First-principles data

## PZT 20/80 (Pb5ZrTi4O15) (space group Cmm2, #35), substitutional N on the O site (NO), site 8f at 0.25 0.35 0.35
r²SCAN with HSE06 band edges results
zero phonon line (electron capture at charge 0): 2.64 eV
relaxation energy (electron capture at charge 0): 0.88 eV
mean phonon energy (electron capture at charge 0): 54 meV
lower bound on the Huang Rhys factor (electron capture at charge 0): 16.4
classical barrier to nonradiative capture (electron capture at charge 0): 0.87 eV
emission peak if radiative (electron capture at charge 0): 1.75 eV

## SrHg3 (space group P63/mmc, #194), (10-10) surface plane, Sr-terminated, with Hg beneath
DFT-r2SCAN results
work function: 2.85 eV

## Na4Pt3TiO8 (space group C2/m, #12), substitutional S on the O site (SO), site 4i at 0.18 0 0.75, in the growth that favours it most
r²SCAN with HSE06 band edges results
formation energy with Fermi level at valence band top (charge 0): 4.13 eV

## InAl3N4 (space group Cm, #8), In vacancy (VIn)
r²SCAN with HSE06 band edges results
unpaired electrons (charge -3): 0.00

## GaAl3N4 (space group P-43m, #215), antisite N on the Ga sublattice (NGa), in the growth that favours it most
r²SCAN with HSE06 band edges results
formation energy with Fermi level at valence band top (charge +2): 5.73 eV
formation energy with Fermi level at valence band top (charge +1): 6.97 eV
formation energy with Fermi level at valence band top (charge 0): 9.19 eV
formation energy with Fermi level at valence band top (charge -1): 12.05 eV
formation energy with Fermi level at valence band top (charge -2): 16.33 eV

## orthorhombic SiS2 (space group Ibam), Cl on S's site
DD-RSH-CAM results
transition level above valence band (+1/0): 2.65 eV
transition level below conduction band (+1/0): 2.26 eV
transition level above valence band (0/-1): 3.52 eV
transition level below conduction band (0/-1): 1.39 eV

## LaY3O6 (space group Ia-3), (110) surface, ending in O over YO, O and 2 La, from the bulk band edges
DFT-r2SCAN results
electron affinity: 0.05 eV

## Bi2TeS2 (space group R3m, #160), substitutional N on the Te site (NTe), in the growth that favours it most
r²SCAN+rVV10 with HSE06 band edges results
remark: further charges may be stable
formation energy with Fermi level in mid gap: 2.93 eV

## high-pressure clinoenstatite (magnesium metasilicate) (space group C2/c, #15), substitutional Ce on the Mg site (CeMg), site 4e at 0 0.73 0.25
r²SCAN with HSE06 band edges results
unpaired electrons (charge +2): 0.00
unpaired electrons (charge +1): 1
unpaired electrons (charge -1): 1
unpaired electrons (charge -3): 1

## RhCuGa2 (space group Cmme), (010) surface, ending in CuGa over RhGa
DFT-r2SCAN results
work function: 4.62 eV

## Zn2GeSiN4 (space group I-4, #82)
DFT-r2SCAN results
energy of formation: -0.64 eV per atom

## LaInPO (space group R-3m, #166), (01-12) surface plane, In-terminated, with P beneath
DFT-r2SCAN results
filled surface states above valence top: 0.20 eV
empty surface states below conduction bottom: 0.45 eV
tensile surface stress averaged over directions: 1.3 N/m

## calcite-type scandium orthoborate, substitutional Mg on the Sc site (MgSc), in the growth that favours it most
r²SCAN with HSE06 band edges results
remark: further charges may be stable
formation energy with Fermi level at valence band top (charge 0): 1.60 eV
formation energy with Fermi level at valence band top (charge -1): 2.91 eV

## gadolinium titanate pyrochlore, (1 1 0) surface plane, terminated by a half layer of GdTi, with 2 O beneath, from the bulk band edges
DFT-HSE06 results
ionization potential: 6.88 eV

## α-hexacelsian (barium aluminum silicate), (10-10) surface plane, terminated by a half layer of BaO2, with AlSiO beneath, from the bulk band edges
DFT-r2SCAN results
ionization potential: 7.88 eV

## α-germanium, S substitutional (SGe)
DFT-HSE06 results
remark: shallow levels aren't counted
highest stable charge: 2 e
lowest stable charge: 0 e

## zinc-blende boron nitride, C–C complex (CB–CB)
DFT-r2SCAN results
metastable transition level above valence band (-1/-2): 4.63 eV
metastable transition level above valence band (-2/-3): 5.02 eV

## ditungsten nitride (W2N) (space group P63/mmc, #194), single silicon impurity atom
DFT-r2SCAN results
remark: it replaces W; with a chemical potential of 0.0 eV for the replaced atom
heat of solution from its element: 1.09 eV

## baryte (barium sulphate), (2 1 0) surface plane, O-terminated, with O and BaSO2 beneath
DFT-r2SCAN results
filled surface states above valence top: 0.56 eV
empty surface states below conduction bottom: 0.25 eV
tensile surface stress averaged over directions: 1.0 N/m

## BiScMoO6 (space group P-31c), (11-24) surface, ending in O over O and BiScMoO2
DFT-r2SCAN results
surface energy: 0.50 J/m²

## C5H10CuO6 (space group P21, #4), (1 0 0) surface plane, terminated by H (out of CuH2), with O (out of CO), H (out of HO), O (out of HO), HO, C (out of CO), O, H, CuH (out of CuH2) and H beneath
r²SCAN+rVV10 results
surface energy: 0.36 J/m²

## SrMgB2O5 (space group P21/c, #14), Sr vacancy (VSr)
r²SCAN with HSE06 band edges results
remark: further charges may be stable
zero phonon line (electron capture at charge -1): 4.20 eV
relaxation energy (electron capture at charge -1): 1.34 eV
mean phonon energy (electron capture at charge -1): 92 meV
lower bound on the Huang Rhys factor (electron capture at charge -1): 14.6
classical barrier to nonradiative capture (electron capture at charge -1): 1.52 eV
emission peak if radiative (electron capture at charge -1): 2.86 eV

## YTiGe (space group I4/mmm, #139), (0 0 1) surface plane, Y-terminated, with Ge beneath
DFT-r2SCAN results
outer atoms move out from slab middle (Y): -0.12 Å

## Sr3Al3NbSi2O14 (space group P321, #150), (10-10) surface plane, O-terminated, with Sr beneath
DFT-r2SCAN results
outer atoms move out from slab middle (O): -0.13 Å

## skutterudite BaPt4Ge12, (1 1 0) surface plane, Ge-terminated, with 2 Ge beneath
DFT-r2SCAN results
work function: 4.00 eV

## NaCl-type strontium monotelluride, substitutional Li on the Sr site (LiSr)
r²SCAN+rVV10 with HSE06 band edges results
remark: further charges may be stable
unpaired electrons (charge 0): 1
unpaired electrons (charge -1): 0.00

## wurtzite beryllium monoxide, H diffusing interstitially, q = +1
DFT-HSE06 results
remark: this method missed its lab check
migration barrier (within the (0 0 1) plane): 0.77 eV

## Bi4V2O11 (space group P-1, #2), substitutional Cl on the O site (Cl_O), site 2i at 0.02 0.76 0.49, in the growth that favours it most
r²SCAN with HSE06 band edges results
remark: further charges may be stable
formation energy with Fermi level in mid gap: 1.18 eV

## Pb2SmAl3O8 (space group Pn-3m, #224), substitutional vanadium on the Al site
r²SCAN with HSE06 band edges results
remark: further charges may be stable; The perfect crystal gains by a distortion that a defect or a carrier set off in another calculation, so it is probably unstable at 0 K, and these numbers are for the undistorted form
unpaired electrons (charge +2): 0.00
unpaired electrons (charge +1): 1
unpaired electrons (charge 0): 2

## rutile TiO2 (space group P42/mnm), Al on Ti's site next to interstitial H
DFT-HSE06 results
remark: sensitive to the host's soft mode
binding energy (positive if they attract) (Fermi level at the host's own trapped hole's level): -0.04 eV
binding energy (positive if they attract) (Fermi level at mid-gap): 0.12 eV
binding energy (positive if they attract) (Fermi level at the host's own trapped electron's level): 0.13 eV
binding energy (positive if they attract) (between neutral defects): 2.96 eV

## Mg5Se4S (space group Immm, #71), substitutional N on the Se site (NSe), site 4j at 0.5 0 0.3
r²SCAN with HSE06 band edges results
remark: further charges may be stable
emission width at 300 K (electron capture at charge 0): 0.58 eV

## Hf7ZrO16 (space group P1, #1)
r²SCAN with HSE06 band edges results
p type limit above valence band: 0.97 eV